Computed values

compound & space group & case & functional & ΔE$_{sub}$ [eV] \\
\hline
Ba$_3$NiN$_2$O & P4/mmm, no. 123 & As-on-O substitution (As$_\text{O}$), 1-in-4 replacement & r²SCAN+rVV10 & 4.7 \\